DFT results

Tb3Al (space group Pm-3m), (111) surface by r2SCAN -> surface energy 1.06 J m-2